DFT results

cubic InAs (No. 216), ISF lying in the (111) plane, n = 2×10²⁰ cm⁻³ by LDA on r2SCAN geometries (remark: not checked against measurements) -> fault energy 37.0 mJ/m²